We ran r²SCAN+rVV10 on an isolated Ni adatom on Cu(100) and found that its distance to the nearest Cu atom (at its lowest site) is 2.35 Å, its height above the clean surface's outermost atom (at its lowest site) is 1.52 Å, its Bader charge (at its lowest site) is 0.01 e and its magnitude of its Hirshfeld spin moment (at its lowest site) is 0.94 μB.